Computed values

Calculations on Sc2RuIn (P4/mmm) with r2SCAN yield a λ_ep of 0.21, a relative contribution of the three lowest phonon branches to λ of 49 %, a critical temperature for superconductivity of 0.00 K, a superconducting Tc from anisotropic theory of 0.00 K, an electronic heat capacity coefficient renormalised by electron-phonon coupling of 3.4 mJ/(K² mol of formula units) and a DOS at E_F summed over both spin channels of 0.30 per eV per atom.
Calculations on SrAu2Ga2 (P4/nmm) with r2SCAN yield a one-dimensional rms displacement of Sr atoms at 0 K of 0.045 Å, a one-dimensional rms displacement of Au atoms at 0 K of 0.039 Å and a one-dimensional rms displacement of Ga atoms at 0 K of 0.047 Å.
Calculations on GdPdBi (F-43m) with r2SCAN+rVV10 yield a vibrational free energy at 50 K of 19 meV per atom, a vibrational free energy at 100 K of 12 meV per atom, a vibrational free energy at 200 K of -16 meV per atom, a vibrational free energy at 298 K of -55 meV per atom, a vibrational free energy at 600 K of -221 meV per atom and a vibrational free energy at 1000 K of -501 meV per atom.
Calculations on BaHgSnS4 (Ama2) with r2SCAN+rVV10 and r2SCAN yield a main Raman peak position of 340 cm-1, an integrated intensity of the strongest Raman line as a percentage of the total of 31, a scattering efficiency of the most intense Raman band of 1600 ×10⁻⁹ per cm per sr, a total Raman scattering efficiency S of 5100 ×10⁻⁹ per cm per sr and an isotropic average of the electronic dielectric tensor of 5.37.